{"compound": "HgAuTe2", "space_group": "C2/m", "method": "the relaxation of a second structure type (r²SCAN+rVV10)", "ΔE_g (DFT) on going to the chalcopyrite phase [eV]": 0.00, "ΔV/V_0 (original phase → chalcopyrite) [%]": 16.8}
{"compound": "HgInSb2", "space_group": "R-3m", "method": "the relaxation of a second structure type (r²SCAN+rVV10)", "ΔE_g (DFT) on going to the chalcopyrite phase [eV]": 0.00, "ΔV/V_0 (original phase → chalcopyrite) [%]": 25.4}